Simulation summary

r2SCAN+rVV10 run on Cl4 K1 Sb1 (P2/c) finished: total magnetic moment per atom = 0.00 Bohr magnetons per atom
r2SCAN+rVV10 run on Mo1 S1 Se1 (Cm) finished: atomic volume = 19.3 Å^3/atom
isotropic Eliashberg theory in PBEsol run on AgGa (R-3m) finished: superconducting transition temperature from isotropic Eliashberg theory = 2.3 K
r2SCAN+rVV10, for the best-conducting or the mean polarisation run on In7 N5 (P3m1) finished: photon energy for an interband contribution of 1 to the imaginary permittivity (light polarized along the best-conducting direction or polarization-averaged) = 0.77 eV, lowest plasmon energy for the electric field along the most conductive direction or averaged over directions = 3.01 eV